Computed values

[r²SCAN+rVV10] Ca4InO (Cmcm), (110) surface: surface energy = 0.75 J/m2
[HSE06] Al₂CS (I-42d, tetragonal): calculated band gap = 2.52 eV
[r2SCAN] CaMgGe2O6 (C2/c): shear modulus = 59 GPa, Young's modulus = 149 GPa
[r2SCAN] CuPtNi₂Si₄ (Pm, monoclinic), nonmagnetic calculation: density = 7.73 g/cm³, cohesive energy = 5.05 eV/atom, states at Fermi level = 0.315 per eV per atom
[HSE06] Ga₂Ni₅O₈ (Immm, orthorhombic): calculated least direct gap = 3.88 eV, density = 6.47 g/cm³, energy above competing phases = 84 meV/atom
[r2SCAN] MoV₃N₅ (P6₃mc, hexagonal): density = 6.68 g/cm³, energy above competing phases = 68 meV/atom, cohesive energy = 5.83 eV/atom, states at Fermi level = 0.23 per eV per atom
[HSE06] Na₈K₁₀Ge₁₆O (P1, triclinic): magnetic moment = 0.00 μB/atom
[r²SCAN+rVV10] Ag13Te (Cmcm): density = 10.15 g/cm³, energy above competing phases = 11 meV/atom, cohesive energy = 3.13 eV/atom, states at Fermi level = 0.26 per eV per atom
[r2SCAN] AcKSiO₄ (Pnma, orthorhombic): shear modulus = 36 GPa, Young's modulus = 97 GPa
[r2SCAN] cubic antiperovskite AlLa₃N: bulk modulus = 69 GPa
[r2SCAN] CoZn₃Se₄ (P-4m2, tetragonal): volume = 22.4 Å³/atom
[r2SCAN] Na7Li (Fm-3m): magnetic moment = 0.00 μB/atom
[HSE06] WTa₃Sn₂MgLiO₁₆ (Cmm2, orthorhombic): calculated least direct gap = 4.12 eV
[r2SCAN] Ni₄Ge₃Si(016) (P2₁/m, monoclinic), nonmagnetic calculation: work function = 4.58 eV
[r2SCAN] kyawthuite (BiSbO₄), (100) face (remark: may be polar): surface energy = 1.69 J/m2
[r2SCAN] Hf₄Ge₂N₃ (P-3m1, trigonal): magnetic moment = 0.00 μB/atom
[r2SCAN] Hf₃Y₂BaTe₃ (I4/mmm, tetragonal): bulk modulus = 58 GPa
[r2SCAN] Sr₄GeTe₂ (I-42d, tetragonal): shear modulus = 19 GPa, Young's modulus = 48 GPa
[r2SCAN] delafossite CuYO₂ (R-3m, rhombohedral): holes' distance to the next band at their edge = 0.32 eV
[r²SCAN+rVV10] SiH₂P₂O₈ (P1, triclinic): magnetic moment = 0.00 μB/atom
[the spin-polarised Bethe-Salpeter equation (on G0W0's levels from HSE06)] La4Zn2TaVO12 (P-1): energy of the lowest d-d exciton by the Bethe-Salpeter equation = 0.10 eV
[r2SCAN] ScUC₂ (R-3m, rhombohedral): formation energy = -0.48 eV/atom
[r2SCAN] Sc3Mg6ReAu8Sn9 (Imm2): shear modulus = 32 GPa, Young's modulus = 85 GPa
[G0W0@r²SCAN] Ta₃CdCaTl₃O₁₄ (C2/c, monoclinic): calculated band gap by G0W0 = 2.82 eV
[r2SCAN] Zr₂Sc₂Mg₂NaN₃ (P-3m1, trigonal): formation energy = -1.21 eV/atom
[HSE06 with spin-orbit coupling where it matters, over all directions] Ga4Al2O9 (C2/m), carriers: electrons: electron effective mass = 0.32 m_e
[r2SCAN] ThY₄N₅ (C2/m, monoclinic): shear modulus = 114 GPa, Young's modulus = 279 GPa
[r²SCAN+U] ScTi15O32 (Amm2) (remark: the magnetic order is undecided): largest atomic moment = 0.06 μB, magnetisation = 0.02 T, size of the spin polarisation at Fermi level = 66 %, lead of parallel spins over the best other order = 0.4 meV per magnetic atom
[the study of a defect (r²SCAN, against HSE06's band edges)] inverse spinel MgGa2O4 (Imma), interstitial H: defect's formation energy in mid-gap, under the growth that favours it = 0.62 eV
[HSE06] ZnAgKSiO₄ (Pc, monoclinic): volume = 14.1 Å³/atom
[HSE06] Be₄Si₄SbAs₇ (P1, triclinic): calculated band gap = 1.26 eV
[r2SCAN] Sc₂LuSbO₇ (Cmcm, orthorhombic): formation energy = -3.17 eV/atom